With HSE06 + spin-orbit coupling, we obtain for the interface of In0.4375Ga0.5625As0.4375Sb0.5625 with In0.125Al0.5Ga0.375As0.5Sb0.5 grown on InAs(001) a conduction band offset of In0.125Al0.5Ga0.375As0.5Sb0.5 with respect to In0.4375Ga0.5625As0.4375Sb0.5625 of 0.556 eV, a valence band offset of In0.4375Ga0.5625As0.4375Sb0.5625 with respect to In0.125Al0.5Ga0.375As0.5Sb0.5 of 0.195 eV, a calculated E_g(In0.4375Ga0.5625As0.4375Sb0.5625) of 0.307 eV and a calculated E_g(In0.125Al0.5Ga0.375As0.5Sb0.5) of 1.06 eV. Calculations on the interface of SrGeO3 with PbTiO3 grown on CaTiO3(001) with a dielectric-dependent hybrid + spin-orbit coupling (remark: this method failed a lab check: barrier for electrons) yield a conduction band offset of PbTiO3 with respect to SrGeO3 of 1.12 eV. With a dielectric-dependent hybrid + spin-orbit coupling, we obtain for NaSbO3/PbHf0.25Ge0.75O3 on LSAT(001) (remark: this method failed a lab check: barrier for electrons) a conduction band offset of PbHf0.25Ge0.75O3 with respect to NaSbO3 of 1.19 eV. With HSE06 + spin-orbit coupling, we obtain for the interface of In0.25Ga0.75As0.1875Sb0.8125 with In0.1875Al0.8125As0.1875Sb0.8125 grown on GaSb(001) a conduction band offset of In0.1875Al0.8125As0.1875Sb0.8125 with respect to In0.25Ga0.75As0.1875Sb0.8125 of 0.755 eV, a valence band offset of In0.25Ga0.75As0.1875Sb0.8125 with respect to In0.1875Al0.8125As0.1875Sb0.8125 of 0.367 eV, a calculated E_g(In0.25Ga0.75As0.1875Sb0.8125) of 0.335 eV and a calculated E_g(In0.1875Al0.8125As0.1875Sb0.8125) of 1.46 eV. Calculations on the interface of In0.6875Ga0.3125As with GaAs0.375Sb0.625 grown on In0.75Al0.25As(001) with HSE06 + spin-orbit coupling yield a conduction band offset of GaAs0.375Sb0.625 with respect to In0.6875Ga0.3125As of 0.551 eV, a valence band offset of In0.6875Ga0.3125As with respect to GaAs0.375Sb0.625 of -0.425 eV, a calculated E_g(In0.6875Ga0.3125As) of 0.405 eV and a calculated E_g(GaAs0.375Sb0.625) of 0.532 eV. With HSE06 + spin-orbit coupling, we obtain for the interface of GaAs0.5625Sb0.4375 with AlAs0.5625Sb0.4375 grown on InP(001) a conduction band offset of AlAs0.5625Sb0.4375 with respect to GaAs0.5625Sb0.4375 of 0.377 eV, a valence band offset of GaAs0.5625Sb0.4375 with respect to AlAs0.5625Sb0.4375 of 0.485 eV, a calculated E_g(GaAs0.5625Sb0.4375) of 0.690 eV and a calculated E_g(AlAs0.5625Sb0.4375) of 1.55 eV. With HSE06 + spin-orbit coupling, we obtain for the interface of InSb with AlSb grown on In0.375Al0.625Sb(110) a conduction band offset of AlSb with respect to InSb of 0.606 eV and a calculated E_g(AlSb) of 1.36 eV. With HSE06 + spin-orbit coupling, we obtain for the interface of In0.625Al0.1875Ga0.1875As with AlAs0.5625Sb0.4375 grown on InP(001) a conduction band offset of AlAs0.5625Sb0.4375 with respect to In0.625Al0.1875Ga0.1875As of 0.704 eV, a valence band offset of In0.625Al0.1875Ga0.1875As with respect to AlAs0.5625Sb0.4375 of -0.00749 eV, a calculated E_g(In0.625Al0.1875Ga0.1875As) of 0.856 eV and a calculated E_g(AlAs0.5625Sb0.4375) of 1.55 eV. Calculations on the interface of Hg0.6875Cd0.3125Te with Zn0.25Cd0.75Te grown on Zn0.25Cd0.75Te(001) with HSE06 + spin-orbit coupling yield a conduction band offset of Zn0.25Cd0.75Te with respect to Hg0.6875Cd0.3125Te of 0.903 eV, a valence band offset of Hg0.6875Cd0.3125Te with respect to Zn0.25Cd0.75Te of 0.387 eV, a calculated E_g(Hg0.6875Cd0.3125Te) of 0.0847 eV and a calculated E_g(Zn0.25Cd0.75Te) of 1.37 eV. With a dielectric-dependent hybrid + spin-orbit coupling, we obtain for the interface of AgNbO3 with BaSnO3 grown on PrScO3(001) (remark: this method failed a lab check: barrier for electrons) a conduction band offset of BaSnO3 with respect to AgNbO3 of 0.0630 eV. Calculations on the interface of Si0.0625Ge0.9375 with Si0.3125Ge0.5625Sn0.125 grown on Si0.375Ge0.625(001) with HSE06 + spin-orbit coupling yield a conduction band offset of Si0.3125Ge0.5625Sn0.125 with respect to Si0.0625Ge0.9375 of -0.147 eV, a valence band offset of Si0.0625Ge0.9375 with respect to Si0.3125Ge0.5625Sn0.125 of -0.0134 eV, a calculated E_g(Si0.0625Ge0.9375) of 0.769 eV and a calculated E_g(Si0.3125Ge0.5625Sn0.125) of 0.609 eV. With HSE06 + spin-orbit coupling, we obtain for the interface of GaAs0.5625Sb0.4375 with Al0.9375Ga0.0625As grown on GaAs(001) a conduction band offset of Al0.9375Ga0.0625As with respect to GaAs0.5625Sb0.4375 of -0.0524 eV, a valence band offset of GaAs0.5625Sb0.4375 with respect to Al0.9375Ga0.0625As of 1.16 eV, a calculated E_g(GaAs0.5625Sb0.4375) of 0.866 eV and a calculated E_g(Al0.9375Ga0.0625As) of 1.97 eV.